Relaxed structures from a DFT study of an O vacancy near the interface of amorphous HfO2 on amorphous Al2O3

They can include metastable forms and reference structures, such as a clean host or a free molecule. Learned potentials proposed many of the starting structures, and made any amorphous part.

A periodic cell (Al52Hf40O157, charge -1, net moment 1 μB), relaxed in r2SCAN:
249
Lattice="11 0 0 0 11 0 0 0 23.3476" pbc="T T T"
Al 7.777 5.74 0.009
Al 3.313 7.181 0.025
O 0.762 4.533 0.153
Hf 0.043 6.567 0.269
Hf 1.193 9.522 0.341
Hf 4.707 2.309 0.446
O 2.416 0.183 0.524
O 9.678 3.083 0.507
O 3.764 5.472 0.527
O 7.108 7.267 0.634
Hf 8.171 1.845 0.811
Hf 4.504 10.015 0.988
Hf 8.047 8.96 1.111
O 1.743 7.625 1.162
O 10.023 8.22 1.161
O 4.421 7.845 1.338
O 8.602 10.985 1.463
O 7.472 4.974 1.603
O 1 1.957 1.681
O 6.302 9.853 1.811
Hf 5.349 5.842 1.878
O 4.386 1.151 2.001
O 5.055 3.771 1.958
O 10.173 5.633 2.018
Hf 0.06 3.777 2.167
O 0.839 9.886 2.336
O 7.011 1.753 2.555
O 3.397 9.939 2.652
Hf 2.341 0.744 2.773
O 1.626 4.428 3.063
Hf 2.863 7.994 3.078
Hf 10.618 8.393 3.161
O 8.417 9.043 3.189
O 3.866 6.272 3.309
Hf 8.414 5.247 3.358
Hf 7.355 10.918 3.41
O 9.535 3.454 3.531
O 6.593 6.456 3.511
Hf 5.291 2.638 3.657
O 1.123 7.225 3.696
O 3.476 1.851 4.134
O 9.387 6.957 4.189
O 8.985 0.573 4.446
O 7.09 3.938 4.358
O 1.263 0.845 4.459
O 4.514 4.233 4.627
Hf 2.607 5.13 4.635
O 6.326 9.716 4.714
Hf 7.45 7.925 4.78
O 3.185 8.514 4.957
O 10.718 9.169 4.994
O 6.466 1.495 5.052
Hf 8.401 2.492 5.099
Hf 10.754 0.117 5.506
O 1.898 3.484 5.573
Hf 5.691 5.525 5.724
O 7.719 6.023 5.799
O 5.739 7.557 5.883
O 4.196 0.234 5.999
O 1.276 6.022 6.036
Hf 4.625 9.25 6.021
Hf 2.654 1.612 6.135
O 10.007 4.993 6.07
Hf 10.501 7.139 6.059
O 10.254 2.054 6.237
O 8.548 8.566 6.299
O 3.768 5.907 6.436
O 1.417 0.014 6.835
O 8.033 3.143 6.946
O 4.401 2.79 7.017
Hf 0.592 4.076 7.011
Hf 5.662 1.176 7.128
O 7.716 0.768 7.304
O 0.888 8.21 7.286
O 9.906 10.555 7.411
Hf 8.415 5.057 7.502
O 6.24 4.976 7.595
Hf 2.49 6.957 7.638
Hf 7.926 9.792 7.708
O 5.853 10.078 7.692
O 1.635 2.434 7.82
O 9.686 6.795 7.848
O 3.652 8.684 7.824
Hf 9.329 1.695 8.153
O 10.058 3.754 8.423
O 1.527 5.281 8.379
Hf 0.622 9.934 8.355
O 3.775 0.721 8.525
Hf 4.95 3.909 8.761
O 6.003 2.156 8.949
O 0.022 0.891 9.347
O 7.879 8.586 9.271
O 4.17 5.833 9.373
Hf 4.232 9.926 9.386
Hf 2.236 1.651 9.581
O 8.366 5.432 9.555
O 3.191 3.491 9.734
Hf 9.411 7.237 9.838
O 2.101 10.302 9.771
O 2.172 7.29 9.884
O 10.931 8.68 9.891
O 8.695 2.257 9.984
Hf 2.158 5.219 10.277
O 5.944 10.672 10.343
O 0.79 3.76 10.532
Hf 9.61 4.006 10.526
O 5.76 3.839 10.766
Hf 5.944 1.672 10.921
Hf 4.562 7.075 10.886
O 10.57 5.995 10.991
Hf 7.585 9.68 11.018
Hf 10.054 0.736 11.196
O 3.963 1.355 11.162
O 3.699 8.891 11.18
Hf 1.505 8.879 11.31
O 1.405 1.432 11.517
O 8.581 7.915 11.575
O 7.997 0.554 11.85
O 6.24 6.497 11.924
O 3.226 5.982 11.996
O 10.184 2.611 12.051
O 8.307 4.426 12.082
Al 6.571 4.689 12.055
O 10.946 10.12 12.093
Al 0.896 3.092 12.181
Al 2.859 1.203 12.611
Al 10.768 6.24 12.743
O 6.42 2.254 12.833
O 1.131 7.433 12.809
Al 7.554 7.384 12.957
O 6.994 9.163 12.989
O 0.657 4.721 13.07
O 2.142 10.456 13.158
O 2.302 2.89 13.309
Al 8.096 1.436 13.424
O 9.121 6.332 13.581
Al 2.748 6.638 13.623
O 4.267 0.647 13.658
O 9.758 0.71 13.733
Al 0.33 10.705 13.838
O 6.616 4.684 13.865
Al 8.403 4.6 13.987
O 3.548 8.22 13.983
Al 5.591 1.597 14.247
Al 3.57 10.034 14.237
O 8.673 2.876 14.344
O 4.385 5.909 14.467
O 6.998 0.546 14.603
Al 1.543 4.078 14.628
Al 6.866 9.768 14.645
O 6.777 7.333 14.715
O 0.867 1.226 14.851
Al 10.241 2.132 14.923
Al 4.92 7.578 15.003
Al 5.408 4.665 15.126
O 1.953 5.841 15.05
O 10.854 9.663 15.2
O 5.199 9.519 15.267
O 5.209 2.871 15.42
O 10.865 3.828 15.352
O 8.238 9.211 15.631
O 8.438 5.235 15.814
O 3.055 10.803 15.762
Al 8.221 7.335 15.885
Al 2.198 1.354 16.006
O 2.415 3.204 15.96
O 9.994 7.104 16.21
Al 9.348 10.449 16.335
O 9.688 1.246 16.354
Al 10.26 5.2 16.429
Al 0.072 8.479 16.488
O 4.331 7.386 16.668
Al 2.27 6.268 16.788
O 5.869 4.937 16.884
Al 4.353 10.317 16.975
O 1.639 7.938 17.137
Al 5.514 2.431 17.166
O 5.282 0.759 17.288
Al 7.647 4.691 17.337
O 7.258 2.877 17.377
O 0.733 5.526 17.353
O 7.375 7.202 17.485
O 8.031 0.008 17.609
Al 8.533 1.684 17.573
O 10.365 9.719 17.625
O 2.48 1.563 17.723
Al 2.54 3.401 17.755
Al 5.631 7.653 17.805
O 9.604 4.397 17.942
O 3.202 5.195 17.866
O 5.546 9.374 18.017
O 2.974 10.085 18.191
O 4.41 3.191 18.41
Al 4.906 5.014 18.444
Al 2.128 8.673 18.677
Al 6.897 10.274 18.695
O 1.181 3.562 18.941
Al 0.17 5.065 19.028
O 9.156 2.075 19.146
O 7.635 5.157 19.075
Al 2.695 0.527 19.232
O 5.325 6.615 19.168
Al 10.701 10.393 19.234
Al 8.025 7.003 19.269
O 0.866 0.65 19.548
O 9.743 6.905 19.513
O 7.675 8.892 19.509
Al 8.834 3.866 19.592
O 0.692 9.005 19.673
O 3.071 7.941 19.942
O 1.133 6.276 19.959
O 6.713 0.459 20.081
Al 1.011 2.324 20.195
O 2.764 2.013 20.27
O 5.363 4.467 20.26
Al 3.987 3.236 20.378
O 9.461 10.796 20.398
Al 8.277 1.302 20.533
Al 0.021 7.576 20.467
O 3.787 10.67 20.53
O 10.283 4.254 20.551
Al 2.702 6.334 20.785
O 7.846 3.067 20.858
Al 5.736 6.118 20.981
O 7.273 7.011 20.992
O 2.993 4.554 21.12
Al 3.988 8.916 21.141
Al 7.26 8.745 21.217
Al 5.291 0.337 21.251
O 5.081 2.268 21.405
O 5.674 9.404 21.524
Al 6.394 3.515 21.643
O 4.335 6.991 21.716
O 0.497 2.436 21.908
O 0.071 8.109 22.177
Al 9.537 10.642 22.15
O 8.47 1.028 22.305
Al 10.387 3.893 22.361
O 6.409 5.124 22.403
O 1.946 6.372 22.426
O 8.386 9.324 22.451
O 9.441 5.557 22.731
O 3.127 8.989 22.778
Al 2.515 4.589 22.902
O 0.076 10.976 22.889
O 5.169 0.414 23.031
O 2.841 2.824 23.229
Al 1.359 1.578 23.288
O 6.63 2.749 23.29

A periodic cell (Al52Hf40O157, charge -2), relaxed in r2SCAN:
249
Lattice="11 0 0 0 11 0 0 0 23.3476" pbc="T T T"
Al 7.782 5.737 0.032
Al 3.312 7.186 0.026
O 0.765 4.536 0.157
Hf 0.041 6.569 0.284
Hf 1.191 9.526 0.334
O 2.414 0.186 0.512
Hf 4.71 2.314 0.45
O 9.677 3.084 0.508
O 3.767 5.477 0.521
O 7.102 7.263 0.644
Hf 8.168 1.844 0.812
Hf 4.496 10.023 0.989
Hf 8.038 8.964 1.112
O 1.745 7.631 1.154
O 10.009 8.213 1.16
O 4.419 7.851 1.338
O 8.604 10.984 1.447
O 7.47 4.97 1.62
O 0.999 1.964 1.675
O 6.295 9.861 1.806
Hf 5.346 5.848 1.888
O 4.375 1.149 1.994
O 5.051 3.774 1.954
O 10.169 5.625 2.018
Hf 0.05 3.776 2.182
O 0.824 9.9 2.317
O 6.988 1.748 2.526
O 3.384 9.941 2.649
Hf 2.331 0.749 2.773
O 1.616 4.432 3.069
Hf 2.858 7.995 3.085
Hf 10.606 8.414 3.163
O 8.404 9.048 3.186
O 3.854 6.269 3.303
Hf 8.405 5.242 3.387
Hf 7.337 10.924 3.42
O 9.525 3.448 3.543
O 6.581 6.454 3.518
Hf 5.286 2.638 3.658
O 1.11 7.242 3.673
O 3.469 1.857 4.126
O 9.384 6.96 4.179
O 8.98 0.577 4.428
O 1.25 0.857 4.446
O 7.078 3.924 4.364
O 4.508 4.233 4.621
Hf 2.601 5.127 4.65
O 6.318 9.706 4.707
Hf 7.453 7.93 4.791
O 6.454 1.471 5.013
O 3.179 8.501 4.962
O 10.705 9.187 4.981
Hf 8.386 2.476 5.125
Hf 10.745 0.132 5.508
O 1.886 3.48 5.578
Hf 5.684 5.527 5.717
O 7.728 6.008 5.777
O 5.744 7.552 5.882
O 4.183 0.217 5.981
O 1.255 6.034 6.017
Hf 4.621 9.237 6.04
Hf 2.66 1.613 6.138
O 10.003 4.974 6.078
Hf 10.472 7.14 6.064
O 10.231 2.049 6.25
O 8.563 8.547 6.31
O 3.758 5.911 6.422
O 1.418 0.017 6.816
O 4.392 2.779 7.001
O 8.016 3.148 6.958
Hf 0.585 4.049 7.032
Hf 5.638 1.148 7.144
O 7.701 0.769 7.223
O 0.856 8.231 7.26
O 9.905 10.555 7.388
Hf 8.413 5.051 7.51
O 6.239 4.998 7.585
Hf 2.44 6.969 7.613
Hf 7.936 9.803 7.728
O 5.866 10.049 7.663
O 1.645 2.408 7.831
O 3.654 8.656 7.829
O 9.705 6.759 7.86
Hf 9.273 1.674 8.179
O 1.595 5.228 8.337
Hf 0.618 9.96 8.348
O 10.056 3.726 8.448
O 3.822 0.689 8.518
Hf 4.971 3.927 8.766
O 6.021 2.187 8.902
O 7.877 8.516 9.224
O 10.97 0.875 9.355
O 4.222 5.872 9.426
Hf 4.261 9.847 9.434
Hf 2.337 1.64 9.575
O 8.36 5.414 9.559
O 3.22 3.505 9.716
Hf 9.391 7.234 9.841
O 2.007 7.267 9.789
O 2.102 10.294 9.765
O 10.866 8.73 9.867
O 8.582 2.289 9.998
Hf 2.212 5.257 10.268
O 5.916 10.766 10.256
Hf 9.618 4.005 10.537
O 0.8 3.844 10.564
O 5.811 3.849 10.744
Hf 6.088 1.692 10.872
Hf 4.731 7.08 10.919
O 10.507 6.008 11.029
Hf 7.383 9.548 10.972
Hf 9.967 0.661 11.149
O 4.056 1.411 11.164
O 3.607 8.796 11.16
Hf 1.477 8.832 11.254
O 1.502 1.468 11.473
O 8.539 7.9 11.577
O 7.927 0.513 11.842
O 10.208 2.523 11.985
O 3.208 6.036 11.978
O 6.293 6.4 12.006
O 8.346 4.395 12.132
Al 6.597 4.583 12.122
O 10.962 10.136 12.078
Al 0.911 3.074 12.159
Al 2.923 1.232 12.579
O 6.453 2.323 12.829
Al 10.751 6.23 12.764
O 1.104 7.432 12.817
Al 7.559 7.352 12.983
O 6.928 9.118 12.999
O 0.59 4.687 13.102
O 2.156 10.501 13.177
O 2.308 2.907 13.316
Al 8.113 1.422 13.413
O 4.305 0.651 13.647
O 9.112 6.342 13.622
Al 2.736 6.664 13.601
O 9.745 0.682 13.759
Al 0.349 10.714 13.818
O 6.645 4.655 13.935
Al 8.431 4.592 14.024
O 3.548 8.233 13.999
Al 5.611 1.626 14.218
Al 3.574 10.056 14.235
O 8.701 2.86 14.347
O 4.393 5.903 14.464
O 6.993 0.552 14.586
Al 1.533 4.084 14.623
Al 6.859 9.77 14.637
O 6.775 7.318 14.751
O 0.867 1.237 14.856
Al 10.251 2.125 14.938
O 1.957 5.851 15.038
Al 4.919 7.572 15.004
Al 5.403 4.66 15.149
O 10.876 9.669 15.195
O 5.202 9.522 15.292
O 5.21 2.849 15.446
O 10.871 3.821 15.395
O 8.245 9.218 15.614
O 8.464 5.224 15.844
O 3.093 10.847 15.764
Al 8.229 7.342 15.889
Al 2.206 1.378 15.996
O 2.424 3.222 15.959
O 10.001 7.111 16.227
Al 9.363 10.454 16.317
O 9.71 1.249 16.375
Al 10.278 5.205 16.45
Al 0.083 8.486 16.483
O 4.31 7.361 16.667
Al 2.305 6.282 16.776
O 5.872 4.938 16.899
Al 4.36 10.322 16.98
O 1.647 7.945 17.135
Al 5.528 2.409 17.189
Al 7.646 4.698 17.348
O 5.327 0.732 17.388
O 7.27 2.879 17.387
O 0.762 5.536 17.357
O 7.374 7.204 17.486
O 8.033 0.011 17.597
Al 8.545 1.683 17.581
O 10.369 9.723 17.619
O 2.498 1.575 17.718
Al 2.547 3.412 17.752
Al 5.622 7.637 17.797
O 3.213 5.192 17.871
O 9.638 4.416 17.977
O 5.525 9.35 18.015
O 2.967 10.093 18.183
O 4.421 3.188 18.419
Al 4.911 5.007 18.457
Al 2.127 8.679 18.676
Al 6.855 10.308 18.665
O 1.195 3.562 18.946
Al 0.191 5.061 19.026
O 7.644 5.167 19.081
Al 2.697 0.534 19.225
O 9.167 2.082 19.151
O 5.323 6.612 19.168
Al 10.698 10.396 19.23
Al 8.019 7.03 19.267
O 0.866 0.658 19.536
O 9.73 6.948 19.529
O 7.652 8.923 19.489
Al 8.847 3.879 19.602
O 0.696 9.015 19.676
O 3.071 7.946 19.938
O 1.129 6.286 19.961
O 6.711 0.471 20.081
Al 1.012 2.325 20.198
O 2.765 2.012 20.275
O 5.364 4.471 20.268
Al 3.986 3.238 20.384
O 9.464 10.8 20.4
Al 8.278 1.306 20.531
Al 0.02 7.589 20.475
O 3.788 10.674 20.522
O 10.296 4.262 20.562
Al 2.702 6.34 20.785
O 7.849 3.074 20.854
Al 5.742 6.127 20.984
O 7.264 7.037 20.979
O 2.991 4.558 21.116
Al 3.989 8.921 21.139
Al 7.257 8.771 21.197
Al 5.289 0.344 21.251
O 5.084 2.273 21.405
O 5.67 9.416 21.523
Al 6.399 3.522 21.644
O 4.336 6.996 21.713
O 0.5 2.438 21.909
O 0.077 8.117 22.184
Al 9.531 10.646 22.154
O 8.466 1.034 22.301
Al 10.392 3.898 22.37
O 6.427 5.134 22.397
O 1.947 6.375 22.424
O 8.379 9.328 22.446
O 9.441 5.561 22.737
O 3.13 8.993 22.772
Al 2.515 4.595 22.903
O 0.073 10.98 22.883
O 5.167 0.42 23.029
O 2.846 2.83 23.225
Al 1.362 1.583 23.288
O 6.632 2.757 23.285

A periodic cell (Al52Hf40O157, charge -2, net moment 2 μB), relaxed in r2SCAN:
249
Lattice="11 0 0 0 11 0 0 0 23.3476" pbc="T T T"
Al 7.781 5.734 0.026
Al 3.314 7.184 0.018
O 0.765 4.535 0.154
Hf 0.042 6.569 0.278
Hf 1.193 9.526 0.334
O 2.415 0.187 0.512
Hf 4.711 2.314 0.451
O 9.678 3.084 0.506
O 3.767 5.475 0.517
O 7.107 7.263 0.637
Hf 8.169 1.845 0.809
Hf 4.5 10.021 0.983
O 1.747 7.628 1.144
Hf 8.042 8.962 1.111
O 10.017 8.216 1.158
O 4.421 7.849 1.329
O 8.606 10.985 1.446
O 7.471 4.971 1.616
O 1.001 1.962 1.677
O 6.3 9.86 1.798
Hf 5.346 5.846 1.884
O 4.38 1.151 1.997
O 5.053 3.774 1.955
O 10.169 5.628 2.015
Hf 0.052 3.779 2.179
O 0.832 9.891 2.32
O 6.995 1.753 2.528
O 3.388 9.942 2.64
Hf 2.337 0.751 2.777
O 1.617 4.43 3.069
Hf 2.857 7.993 3.065
Hf 10.609 8.406 3.163
O 8.41 9.048 3.182
O 3.854 6.268 3.293
Hf 8.405 5.247 3.383
Hf 7.348 10.927 3.411
O 9.53 3.454 3.541
O 6.583 6.459 3.514
Hf 5.288 2.643 3.661
O 1.114 7.232 3.664
O 3.466 1.871 4.125
O 9.383 6.961 4.181
O 8.987 0.576 4.426
O 7.085 3.929 4.363
O 1.259 0.845 4.454
O 4.514 4.243 4.622
Hf 2.602 5.136 4.645
O 6.319 9.714 4.69
Hf 7.45 7.936 4.789
O 3.177 8.507 4.934
O 6.466 1.479 5.018
O 10.708 9.178 4.985
Hf 8.397 2.479 5.115
Hf 10.751 0.125 5.514
O 1.896 3.493 5.585
Hf 5.687 5.535 5.723
O 7.727 6.017 5.781
O 5.742 7.565 5.884
O 4.192 0.237 5.963
O 1.261 6.04 6.021
Hf 4.612 9.257 6.006
O 10.007 4.988 6.081
Hf 10.469 7.142 6.07
Hf 2.663 1.622 6.151
O 10.234 2.043 6.239
O 8.546 8.564 6.312
O 3.761 5.931 6.415
O 1.411 0.022 6.833
O 4.407 2.785 7.001
O 8.026 3.139 6.956
Hf 0.599 4.085 7.039
Hf 5.65 1.159 7.132
O 7.706 0.758 7.25
O 0.85 8.22 7.27
O 9.901 10.547 7.401
Hf 8.414 5.051 7.51
O 6.247 4.981 7.58
Hf 2.466 6.991 7.611
Hf 7.917 9.792 7.747
O 5.846 10.061 7.666
O 1.628 2.432 7.826
O 3.592 8.735 7.755
O 9.677 6.784 7.859
Hf 9.296 1.677 8.164
O 10.064 3.745 8.437
O 1.568 5.285 8.364
Hf 0.61 9.94 8.354
O 3.772 0.706 8.485
Hf 4.987 3.914 8.785
O 6.017 2.139 8.929
O 7.818 8.525 9.27
O 10.996 0.882 9.354
O 4.239 5.805 9.414
Hf 4.21 9.888 9.393
Hf 2.275 1.639 9.571
O 8.359 5.415 9.557
O 3.224 3.467 9.708
O 2.174 7.312 9.825
O 2.093 10.309 9.762
Hf 9.385 7.237 9.851
O 10.914 8.678 9.88
O 8.659 2.272 9.992
Hf 2.282 5.249 10.259
O 5.926 10.689 10.279
Hf 9.634 4.015 10.535
O 0.834 3.845 10.557
O 5.808 3.807 10.76
Hf 6.016 1.653 10.903
Hf 4.656 7.183 10.875
O 10.502 6.006 11.025
Hf 7.487 9.603 11.032
Hf 9.996 0.709 11.17
O 4.01 1.357 11.157
O 3.653 8.934 11.227
Hf 1.506 8.866 11.296
O 1.46 1.458 11.492
O 8.571 7.91 11.595
O 7.935 0.549 11.843
O 10.217 2.577 12.013
O 3.237 6.031 11.982
O 6.282 6.43 11.98
O 8.328 4.395 12.11
Al 6.583 4.649 12.084
O 10.956 10.137 12.075
Al 0.923 3.1 12.163
Al 2.891 1.21 12.59
O 6.42 2.269 12.847
Al 10.757 6.237 12.759
O 1.117 7.435 12.811
Al 7.542 7.355 12.969
O 6.989 9.143 13.032
O 0.622 4.708 13.1
O 2.136 10.476 13.178
O 2.313 2.899 13.316
Al 8.084 1.427 13.426
O 9.113 6.331 13.614
Al 2.755 6.642 13.604
O 4.28 0.637 13.655
O 9.742 0.696 13.732
Al 0.331 10.71 13.821
O 6.63 4.648 13.906
Al 8.415 4.589 14
O 3.545 8.221 14.008
Al 5.591 1.599 14.244
Al 3.564 10.038 14.237
O 8.684 2.862 14.348
O 4.388 5.895 14.477
O 6.991 0.546 14.619
Al 1.535 4.083 14.627
O 6.768 7.315 14.749
Al 6.863 9.765 14.67
O 0.86 1.229 14.852
Al 10.243 2.126 14.923
O 1.957 5.847 15.043
Al 4.917 7.562 15.01
Al 5.405 4.649 15.139
O 10.855 9.666 15.195
O 5.197 9.517 15.298
O 5.201 2.846 15.449
O 10.867 3.818 15.379
O 8.239 9.206 15.648
O 8.451 5.224 15.835
O 3.075 10.828 15.766
Al 8.224 7.326 15.887
Al 2.197 1.366 15.998
O 2.415 3.212 15.961
O 9.998 7.103 16.222
Al 9.355 10.448 16.333
O 9.697 1.244 16.36
Al 10.27 5.199 16.439
Al 0.075 8.48 16.481
O 4.311 7.364 16.675
Al 2.296 6.276 16.777
O 5.868 4.93 16.895
Al 4.356 10.313 16.978
O 1.641 7.94 17.134
Al 5.522 2.41 17.189
Al 7.643 4.695 17.346
O 5.31 0.735 17.366
O 7.265 2.876 17.39
O 0.753 5.527 17.352
O 7.372 7.193 17.489
O 8.035 0.012 17.61
Al 8.544 1.684 17.577
O 10.373 9.72 17.623
O 2.489 1.567 17.719
Al 2.541 3.405 17.752
Al 5.624 7.637 17.802
O 3.206 5.188 17.871
O 9.628 4.407 17.965
O 5.532 9.352 18.021
O 2.968 10.086 18.186
O 4.414 3.184 18.419
Al 4.906 5.005 18.451
Al 2.125 8.673 18.673
Al 6.868 10.294 18.676
O 1.188 3.558 18.944
Al 0.183 5.06 19.023
O 9.169 2.077 19.149
O 7.643 5.16 19.082
Al 2.697 0.529 19.226
O 5.321 6.607 19.169
Al 10.701 10.392 19.234
Al 8.022 7.017 19.267
O 0.867 0.652 19.542
O 9.736 6.93 19.522
O 7.662 8.911 19.495
Al 8.845 3.872 19.598
O 0.696 9.008 19.677
O 3.072 7.942 19.936
O 1.132 6.28 19.954
O 6.713 0.464 20.081
Al 1.012 2.321 20.197
O 2.764 2.009 20.274
O 5.365 4.466 20.265
Al 3.987 3.234 20.38
O 9.464 10.796 20.4
Al 8.279 1.302 20.529
Al 0.022 7.58 20.471
O 3.79 10.672 20.521
O 10.293 4.258 20.559
Al 2.704 6.335 20.779
O 7.848 3.068 20.851
Al 5.742 6.121 20.981
O 7.267 7.027 20.981
O 2.992 4.554 21.113
Al 3.99 8.919 21.135
Al 5.29 0.342 21.25
Al 7.258 8.76 21.202
O 5.084 2.269 21.401
O 5.671 9.411 21.523
Al 6.398 3.518 21.64
O 4.337 6.992 21.71
O 0.5 2.437 21.909
O 0.072 8.111 22.179
Al 9.532 10.644 22.153
O 8.467 1.032 22.299
Al 10.391 3.896 22.367
O 6.424 5.129 22.396
O 1.948 6.372 22.417
O 8.381 9.325 22.446
O 9.441 5.558 22.733
O 3.129 8.992 22.767
Al 2.515 4.593 22.898
O 0.073 10.977 22.883
O 5.168 0.42 23.028
O 2.846 2.829 23.225
Al 1.364 1.584 23.289
O 6.631 2.755 23.283

A periodic cell (Al52Hf40O157, charge -1, net moment 1 μB), relaxed in r2SCAN:
249
Lattice="11 0 0 0 11 0 0 0 23.3476" pbc="T T T"
Al 7.769 5.786 0.018
Al 3.305 7.197 0.014
O 0.743 4.564 0.139
Hf 0.032 6.602 0.228
Hf 1.168 9.541 0.341
Hf 4.673 2.352 0.447
O 2.386 0.21 0.513
O 9.659 3.122 0.499
O 3.748 5.48 0.509
O 7.124 7.306 0.66
Hf 8.156 1.88 0.815
Hf 4.499 10.039 0.955
O 10.038 8.271 1.125
Hf 8.058 9.008 1.081
O 1.722 7.636 1.168
O 4.413 7.841 1.333
O 8.587 0.026 1.488
O 7.462 4.984 1.591
O 0.967 1.976 1.659
O 6.295 9.88 1.781
Hf 5.336 5.851 1.871
O 4.365 1.168 1.986
O 5.034 3.788 1.978
O 10.18 5.694 2.017
Hf 0.045 3.806 2.139
O 0.817 9.889 2.347
O 7.001 1.77 2.574
O 3.372 9.939 2.593
Hf 2.303 0.733 2.729
O 1.623 4.429 3.029
Hf 2.866 7.991 3.056
Hf 10.619 8.329 3.136
O 8.404 9.037 3.171
Hf 8.393 5.256 3.345
O 3.871 6.268 3.324
Hf 7.331 10.914 3.399
O 9.507 3.465 3.491
O 6.579 6.451 3.503
Hf 5.274 2.615 3.659
O 1.142 7.194 3.726
O 3.464 1.798 4.116
O 9.363 6.951 4.192
O 7.058 3.949 4.347
O 1.215 0.861 4.418
O 8.953 0.574 4.454
O 4.473 4.188 4.644
Hf 2.576 5.123 4.62
O 6.293 9.706 4.692
Hf 7.425 7.93 4.773
O 3.177 8.591 4.9
O 10.693 9.136 4.966
O 6.454 1.488 5.074
Hf 8.358 2.503 5.066
Hf 10.717 0.082 5.455
O 1.862 3.455 5.523
Hf 5.657 5.509 5.699
O 7.683 6.019 5.797
O 5.691 7.535 5.84
Hf 2.608 1.579 6.045
O 9.951 4.949 6.032
Hf 10.486 7.099 6.047
Hf 4.607 9.231 6.018
O 4.199 0.238 6.062
O 1.231 5.943 6.06
O 10.247 2.044 6.227
O 8.497 8.561 6.313
O 3.724 5.872 6.414
O 1.426 10.968 6.754
O 7.984 3.098 6.928
Hf 0.538 3.995 6.969
O 4.37 2.763 7.1
Hf 5.583 1.168 7.26
O 0.862 8.147 7.267
O 9.886 10.549 7.359
O 7.627 0.757 7.524
Hf 8.367 5.032 7.468
O 6.183 4.967 7.586
Hf 2.44 6.817 7.695
O 5.851 9.959 7.719
O 1.678 2.377 7.775
O 9.66 6.757 7.831
O 3.604 8.579 7.79
Hf 7.92 9.763 7.765
Hf 9.342 1.665 8.123
Hf 0.659 9.893 8.277
O 9.977 3.728 8.379
O 1.403 5.143 8.407
O 3.945 0.598 8.632
Hf 4.803 4.03 8.789
O 0.104 0.823 9.21
O 5.946 2.302 9.17
O 3.853 5.894 9.202
O 7.915 8.551 9.327
Hf 4.273 9.678 9.376
Hf 2.297 1.568 9.536
O 8.355 5.433 9.54
O 2.148 10.182 9.714
O 3.062 3.475 9.828
Hf 9.464 7.245 9.817
O 1.767 7.202 9.859
O 10.822 8.82 9.883
O 8.924 2.147 10.067
Hf 1.898 5.19 10.36
Hf 9.499 4.041 10.474
O 5.977 10.47 10.471
O 0.532 3.622 10.644
O 5.587 4.6 10.64
Hf 5.817 1.429 10.911
Hf 4.78 6.661 10.886
Hf 10.183 0.611 11.042
O 10.589 5.934 10.973
O 3.695 8.537 11.014
O 3.88 1.272 11.098
Hf 7.726 9.622 11.117
Hf 1.527 8.749 11.226
O 1.409 1.369 11.415
O 8.689 7.843 11.617
O 3.208 5.9 11.944
O 8.136 0.505 11.952
O 8.318 4.211 12.109
O 6.376 6.437 12.129
Al 6.542 4.5 12.167
O 10.957 10.128 12.188
Al 0.787 2.906 12.264
O 6.063 2.616 12.534
Al 2.858 1.161 12.584
O 10.232 2.028 12.573
Al 10.792 6.177 12.746
O 1.171 7.344 12.735
O 0.639 4.624 13.038
Al 7.662 7.314 13.04
O 7.142 9.123 13.05
O 2.25 10.495 13.14
O 2.269 2.793 13.302
O 4.405 0.671 13.522
Al 8.549 1.289 13.501
O 9.18 6.199 13.575
Al 2.817 6.661 13.573
O 3.643 8.239 13.918
Al 0.45 10.578 13.913
O 6.703 4.599 13.982
Al 5.654 1.771 14.074
Al 8.469 4.516 14.094
Al 3.687 10.069 14.195
O 7.014 0.683 14.4
O 4.461 5.908 14.416
O 9.659 0.281 14.497
O 8.759 2.78 14.465
Al 1.576 4.099 14.599
Al 6.925 9.9 14.61
O 6.87 7.304 14.785
O 0.895 1.174 14.894
O 2.012 5.852 14.993
Al 5.002 7.591 14.954
O 0.416 9.24 14.967
Al 10.36 2.165 15.141
Al 5.445 4.681 15.176
O 5.28 9.553 15.216
O 5.251 2.85 15.448
O 10.926 3.881 15.378
O 8.232 9.336 15.696
O 3.231 10.932 15.707
O 2.457 3.231 15.926
O 8.502 5.143 15.868
Al 2.267 1.395 15.981
Al 8.216 7.526 15.99
O 9.947 7.149 16.278
Al 9.3 10.713 16.274
Al 0.129 8.481 16.442
Al 10.264 5.246 16.462
O 4.332 7.387 16.599
O 9.92 1.479 16.68
Al 2.321 6.304 16.748
O 5.882 4.986 16.911
Al 4.375 10.369 16.987
Al 5.566 2.42 17.205
O 1.664 7.924 17.179
O 0.777 5.548 17.319
Al 7.652 4.769 17.384
O 10.426 9.868 17.417
O 5.412 0.731 17.492
O 7.271 2.955 17.471
O 7.344 7.237 17.518
O 8.046 0.189 17.588
O 2.559 1.602 17.697
Al 8.61 1.852 17.702
Al 2.571 3.437 17.727
O 3.225 5.207 17.836
Al 5.587 7.664 17.785
O 9.655 4.489 18.031
O 5.52 9.375 17.971
O 2.966 10.133 18.151
O 4.437 3.212 18.415
Al 4.91 5.031 18.457
Al 6.787 10.463 18.594
Al 2.121 8.723 18.664
O 1.216 3.581 18.922
Al 0.229 5.076 19.002
O 7.638 5.249 19.119
Al 10.673 10.473 19.107
Al 2.694 0.57 19.211
O 5.264 6.652 19.162
O 9.194 2.206 19.279
Al 7.985 7.129 19.28
O 0.865 0.701 19.482
O 7.589 9.046 19.451
O 9.678 7.084 19.553
O 0.647 9.082 19.584
Al 8.85 4.001 19.679
O 1.113 6.35 19.925
O 3.032 8.018 19.964
O 6.701 0.561 20.098
Al 0.996 2.348 20.174
O 2.754 2.043 20.273
O 5.354 4.514 20.272
O 9.468 10.862 20.341
Al 3.971 3.277 20.378
Al 0.013 7.67 20.435
O 3.782 10.715 20.508
Al 8.266 1.387 20.576
O 10.335 4.361 20.58
Al 2.678 6.389 20.771
O 7.87 3.176 20.951
Al 5.719 6.183 20.972
O 7.211 7.136 20.968
O 2.967 4.601 21.095
Al 3.971 8.972 21.15
Al 7.23 8.875 21.161
Al 5.271 0.404 21.25
O 5.061 2.334 21.425
O 5.643 9.48 21.564
Al 6.373 3.584 21.671
O 4.31 7.036 21.711
O 0.467 2.458 21.886
Al 9.557 10.673 22.085
O 0.103 8.178 22.156
O 8.481 1.052 22.318
Al 10.375 3.924 22.354
O 6.394 5.203 22.408
O 1.927 6.403 22.416
O 8.386 9.376 22.414
O 9.422 5.604 22.731
O 3.111 9.017 22.789
O 0.071 0.008 22.873
Al 2.492 4.614 22.879
O 5.136 0.473 23.027
O 2.807 2.851 23.21
Al 1.325 1.595 23.264
O 6.606 2.791 23.311
